DFT results

| Formula | Symmetry | System | Theory | Remark | Density of states within about 0.4 eV of the Fermi energy [states/eV per atom] |
|---|---|---|---|---|---|
| Zr₅P₂Se₄ | C2/m, #12 | - | rev-vdW-DF2 | - | 0.349 |
| AuAl | Pnma | Ag substituting for Au, 6.25% Ag | DFT-PBEsol | doubtful: the cells may differ in a second way, such as a distortion that only some of them made, so their differences needn't come from the stated change | 0.237 |
| CoAsS | Pmn21 | Cl substituting for S, 1 in 8 | DFT-PBEsol | - | 0.324 |
| Ba₄In₂O | P2₁/m, #11 | neutral O-site vacancy (V_{O}), 28-atom cell | r²SCAN+D3(BJ) | - | 0.793 |